[PBEsol] perovskite SrTiO3 with 1 Mg for Ti and 2 Nb for Ti in 8 formula units, lowest arrangement found, stress-free, space group P1, pseudocubic axes a ≤ b ≤ c (remark: not checked against measurements; the cell is polar, so this may be a frozen ferroelectric's response; its symmetry isn't settled; omits the quantum motion that keeps real SrTiO3 non-polar; includes local shifts around the defects): ionic polarization P_ion (nominal charges) = 7.5 μC/cm²
[transition-state theory on rev-vdW-DF2//r2SCAN+rVV10] amorphous Al2O3 surface bearing 7.2 OH groups per nm², reaction OH* + Hacac → acac* + H2O (Hacac = acetylacetone (enol)), 1.11 nm² surface unit cell, gas-phase pressure of 10 Pa (remark: not checked against measurements; one patch of a glass that a learned potential made; other bonds change too; the slab has a lower form): Arrhenius activation energy for desorption of the gaseous product at 250 °C = 0.66 eV, log10 k in s⁻¹ for the product desorption step at 250 °C = 10.2
[ωB97M-V//ωB97X-D3(BJ)] gas-phase dissociation AcOEt⁻ (in loosely held pieces) → OAc + C2H5⁻, parent molecule: ethyl acetate (remark: not checked against measurements; the ion is at best metastable): dissociation energy D_0 = 3.72 eV
[r2SCAN-D4//ωB97X-D3(BJ)] the gas-phase dissociative electron attachment e⁻ + SiH(NMe2) → SiH⁻ + NMe2 (remark: not checked against measurements): reaction threshold energy from thermochemistry at 0 K = 2.40 eV